Co3Fe2Mn4NiPd2 (I4mm) | PBEsol | magnetization M: 2.12 Bohr magnetons per atom
AgCo4Nb (F-43m), neutral hydrogen interstitial (H_i), 24-atom cell | r2SCAN | max. displacement of host atoms: 0.165 Å
C3HfSi2 (Imm2), substitutional lanthanum on the hafnium site (La_Hf), 1 in 9 | HSE06 | calculated largest gap near E_F: 0.382 eV | calculated electronic gap between occupied and empty levels: 0.000 eV
CaFePRuSi (Imm2) | revTPSS | DOS within ~0.4 eV of E_F: 0.641 states/eV per atom
Au4Ca3Y (Im-3m) | HSE06 | DOS within ~0.4 eV of E_F: 0.563 states/eV per atom
CoGa2Mg (P2_1/c), (0 1 0) surface plane, 7.1 Å film | r2SCAN | E_vac − E_F: 4.53 eV
SSe7Sn3Ta (P3m1) | r2SCAN+D3(BJ) | DOS within ~0.4 eV of E_F: 0.195 states/eV per atom
LiNaS (P4/nmm), substitutional lead on the sodium site (Pb_Na), 25% Pb | r2SCAN+SOC (remark: doubtful: the moment doesn't fit the electron count, so bands are partly filled on this k-mesh) | calculated largest gap near E_F: 1.269 eV | calculated electronic gap between occupied and empty levels: 0.025 eV
Ga6HfNi6 (C2/m), substitutional zinc on the gallium site (Zn_Ga) (site 3 of 3), 1 in 12 | optPBE-vdW | DOS within ~0.4 eV of E_F: 0.591 states/eV per atom
Mo2S2SeTe (C2/m) | rVV10 (remark: doubtful) | effective mass of electrons: 0.82 m_e
Ir2RuSi2 (P-3m1), substitutional gold on the iridium site (Au_Ir), 1 in 12 | r2SCAN | DOS within ~0.4 eV of E_F: 0.412 states/eV per atom
Ag2SiTe3 (Imm2) | PET-OMat-S (machine-learned potential) | bulk modulus K: 39 GPa